hexagonal BN, C on the B site adjacent to O on the N site (C_{B}–O_{N}), at the experimental lattice parameters, charge state 0 by r²SCAN → average Bader charge of 2 B atoms 1.9 Å from the defect center 2.27 e, average Bader charge of 2 N atoms 2.0 Å from the defect center -1.93 e, average Bader charge of 2 N atoms 2.5 Å from the defect center -2.21 e, average Bader charge of 2 B atoms 2.6 Å from the defect center 2.21 e, average Bader charge of 2 N atoms 3.1 Å from the defect center -2.22 e, Q_B (Bader, single atom at r = 3.2 Å from the defect centre) 2.21 e